First-principles data

formula & space group & theory & net magnetic moment μ [μB/atom] \\
\hline
Bi$_6$Te$_2$S & P$\bar{3}$m1 & r2SCAN+rVV10 & 0.00 \\